| Crystal | Symmetry | Case | Functional | Remark | Result |
|---|---|---|---|---|---|
| tetragonal Cs2F4Sr | I4/mmm | +0.5% biaxial strain in the (001) plane | HSE06 hybrid DFT | without LO-TO splitting | highest optical phonon frequency at Γ 334 1/cm |
| monoclinic Cd3HgTe6Zn2 | Cm | +2% biaxial strain in the (100) plane | HSE06 hybrid DFT | - | distance from Cd to its farthest first-shell neighbor 2.860 angstrom; lattice strain Δd/d_0 of the (100) planes -2.456 % |
| BeZn2SeTeS | Cm | - | PET-OMat-S (machine-learned potential) | - | G_H 31.08 GPa; polycrystalline Young's modulus (Hill) 79.14 GPa; frequency of the highest optical mode at Γ in the computed cell 517.5 1/cm; energy of mixing ΔE_mix (reference states: BeZn2SeTe2 and BeZn2SeS2, both in space group P3m1) 17.96 meV/atom; Poisson's ratio ν_H in the Hill approximation 0.273; longitudinal wave speed c_L in a polycrystal 4.588 km/s |
| MgGeF4 | Amm2 | - | RPA@r²SCAN | doubtful: it includes the strain energy of another functional's geometry | E_f -2.68 eV/atom |